Computed values

## InBiSeTe₂, two-dimensional crystal
DFT-PBE results
remark: doubtful
electron affinity: 4.82 eV

## AlInSc₂O₆ in No. 187
MACE-MPA-0 (machine-learned potential) results
energy of formation: -2.96 eV per atom